| crystal | functional | remark | result |
|---|---|---|---|
| scission of surface-bound Ru(C2H5)(CO) into surface-bound Ru(C2H5) and CO on Ru(0001) | harmonic transition-state theory on RPBE//rev-vdW-DF2 | - | log₁₀ of the forward rate constant k_f (s⁻¹) at 200 °C 10.5; log₁₀ of the forward rate constant k_f (s⁻¹) at 300 °C 11.0; log₁₀ of the forward rate constant k_f (s⁻¹) at 400 °C 11.3; log10 of the reverse rate coefficient in s⁻¹ per surface site at 300 °C, for unit coverages of the reacting species 7.5 |
| the reaction CH2* + O* → CH* + OH* on Mo(321) | harmonic transition-state theory on RPBE//rev-vdW-DF2 | - | log10 k_fwd (s⁻¹ per site, unit coverages) at 200 °C 3.0; log10 k_fwd (s⁻¹ per site, unit coverages) at 300 °C 4.7; log10 k_fwd (s⁻¹ per site, unit coverages) at 400 °C 5.9; log10 of the reverse rate coefficient in s⁻¹ per surface site at 300 °C, for unit coverages of the reacting species 5.4 |
| the reaction CHCHCCHC* + O* → CCHCCHC* + OH* on Rh(111) | harmonic transition-state theory on RPBE//rev-vdW-DF2 | - | log10 k_fwd (s⁻¹ per site, unit coverages) at 200 °C -4.0; log10 k_fwd (s⁻¹ per site, unit coverages) at 300 °C -0.9; log10 k_fwd (s⁻¹ per site, unit coverages) at 400 °C 1.2; log10 of the reverse rate coefficient in s⁻¹ per surface site at 300 °C, for unit coverages of the reacting species 4.0 |
| H loss from CH2CH* to give C2H2* and H* on the Si-terminated (10-11) facet of hexagonal-phase MoSi2 | harmonic transition-state theory on optB88-vdW//rev-vdW-DF2 | the same calculation in rev-vdW-DF2 missed its lab check on barriers; the saddle has no imaginary mode on a rigid slab; the barrier may be too low, as DFT didn't follow the whole path | log₁₀ of the forward rate constant k_f (s⁻¹) at 200 °C 5.6; log₁₀ of the forward rate constant k_f (s⁻¹) at 300 °C 6.9; log₁₀ of the forward rate constant k_f (s⁻¹) at 400 °C 7.8; log10 of the reverse rate coefficient in s⁻¹ per surface site at 300 °C, for unit coverages of the reacting species 4.9 |
| cyclo[C(CH2CH3)CH2CH2CH2CH]* → cyclo[C(CH2CH3)CH2CH2CHCH]* + H* on Ir(111) | harmonic transition-state theory on RPBE//rev-vdW-DF2 | the reactant is unbound in this method, so this means little | log₁₀ of the forward rate constant k_f (s⁻¹) at 200 °C 8.7; log₁₀ of the forward rate constant k_f (s⁻¹) at 300 °C 9.5; log₁₀ of the forward rate constant k_f (s⁻¹) at 400 °C 10.1 |
| dissociation of adsorbed C2H5 into adsorbed C2H4 and H on Ni/Si-terminated NiSi(010) (b < a < c setting) | harmonic transition-state theory on rev-vdW-DF2 | this method missed its lab check on barriers | log₁₀ of the forward rate constant k_f (s⁻¹) at 200 °C -0.1; log₁₀ of the forward rate constant k_f (s⁻¹) at 300 °C 2.1; log₁₀ of the forward rate constant k_f (s⁻¹) at 400 °C 3.6; log10 of the reverse rate coefficient in s⁻¹ per surface site at 300 °C, for unit coverages of the reacting species -1.3 |